Task: estimate the r2SCAN+rVV10 result for a Cl atom (bonded to 3 W of the surface) of the adsorbed product of the step SiCl4 → SiCl3* + Cl* on pristine W(110) (coverage 0.88 × 10¹⁴ cm⁻²) (remark: the product may have lower forms).
Answer: shortest Cl–W bond length to the surface 2.49 angstrom, longest Cl–W(surf) bond length 2.58 angstrom and vertical distance above the highest heavy atom of the adsorbate-free surface 1.9 angstrom